Calculated properties

compound & space group & case & functional & remark & result \\
\hline
Co$_2$IrNi$_8$ & C2/m, No. 12 & - & DFT (r2SCAN) & - & density of states within about 0.4 eV of the Fermi energy 1.014 states/eV per atom; spin polarisation in the vicinity of the Fermi level -65.44 %; maximum atom-resolved spin moment 1.968 Bohr magnetons \\
O$_{12}$Si$_2$Y$_5$ & C2/m, No. 12 & - & DFT (r2SCAN) & - & density of states within about 0.4 eV of the Fermi energy 0.520 states/eV per atom \\
Ba4Zn6TlGaSn8 & I-42m & - & DFT (PBEsol) & - & density of states within about 0.4 eV of the Fermi energy 0.279 states/eV per atom \\
CaLaNi$_8$Sr$_2$ & R3m, No. 160 & at 8 gigapascals & DFT (r2SCAN) & - & density of states within about 0.4 eV of the Fermi energy 0.659 states/eV per atom \\
Ir$_4$Mg$_2$Si$_4$Sr & I$\bar{4}$2m, No. 121 & -3% strain along the [100] axis, no transverse cell relaxation & SCAN & - & density of states within about 0.4 eV of the Fermi energy 0.379 states/eV per atom \\
Se$_2$Te$_6$TiZr$_3$ & P2/m, No. 10 & - & rev-vdW-DF2 & doubtful: the average over energy may be far from the value at the Fermi level itself, and can even change the other way & density of states within about 0.4 eV of the Fermi energy 0.378 states/eV per atom \\
RhSn$_2$ & Cmce, No. 64 & -1% (010) biaxial strain & DFT (PBEsol) & - & density of states within about 0.4 eV of the Fermi energy 0.376 states/eV per atom; strain energy per atom 2.770 meV/atom; average in-plane normal stress (+ tensile, − compressive) -2.178 GPa \\
Mo2Se3Te & P-1 & P-1 order with 41% unlike pairs & optB88-vdW & - & density of states within about 0.4 eV of the Fermi energy 0.328 states/eV per atom \\
AgPSe & Pnma, No. 62 & +0.8% (001) biaxial strain & hybrid DFT (HSE06) & - & density of states within about 0.4 eV of the Fermi energy 0.066 states/eV per atom \\
N$_4$TaTi$_7$ & P3m1, No. 156 & - & hybrid DFT (HSE06) & - & density of states within about 0.4 eV of the Fermi energy 0.482 states/eV per atom \\
BIn$_5$N$_5$P & Cm, No. 8 & - & TM & - & density of states within about 0.4 eV of the Fermi energy 0.041 states/eV per atom \\
Au$_2$MnPt$_9$ & P4/mmm, No. 123 & +0.75% (100) biaxial strain & DFT (r2SCAN) & - & density of states within about 0.4 eV of the Fermi energy 0.816 states/eV per atom; spin polarisation in the vicinity of the Fermi level 2.24 %; maximum atom-resolved spin moment 4.128 Bohr magnetons \\
S$_6$Se$_2$VW$_3$ & P3m1, No. 156 & at 1 gigapascals & DFT-LDA & - & density of states within about 0.4 eV of the Fermi energy 0.185 states/eV per atom; spin polarisation in the vicinity of the Fermi level -8.56 %; maximum atom-resolved spin moment 0.601 Bohr magnetons \\
AgCuSnTe3 & P21/m & - & vdW-DF2 & - & density of states within about 0.4 eV of the Fermi energy 0.449 states/eV per atom \\
CoIn$_{12}$Ni & I4/mmm, No. 139 & +1.5% biaxial (110) strain at constant perpendicular cell length & DFT (PBEsol) & - & density of states within about 0.4 eV of the Fermi energy 0.567 states/eV per atom; average in-plane normal stress (+ tensile, − compressive) 1.670 GPa \\
Pt3O4 & Pm-3n & - & hybrid DFT (HSE06) & - & density of states within about 0.4 eV of the Fermi energy 0.295 states/eV per atom \\